Mn₂Ni₃Mg₈O₁₃ (space group #2), temperature: 300 | Boltzmann equation in PET-OMat, on a structure that the potential relaxed and DFT didn't (remark: without scattering by spins) | lattice thermal conductivity along the b axis at room temperature from the Boltzmann transport equation with a machine-learning potential 10.12 W/(m·K) | lattice thermal conductivity along the c axis at room temperature (BTE, MLIP) 8.49 W/(m·K)
MgNiO2 (space group P4/mmm), temperature: 300, grain: 20 | Boltzmann equation in PET-OMat, on a structure that the potential relaxed and DFT didn't (remark: without scattering by spins) | lattice thermal conductivity along the b axis at room temperature from the Boltzmann transport equation with a machine-learning potential 34.03 W/(m·K) | lattice thermal conductivity along the c axis at room temperature (BTE, MLIP) 30.88 W/(m·K) | average lattice thermal conductivity at room temperature for a grain size of 20 nm (BTE, machine-learning potential) 9.19 W/(m·K)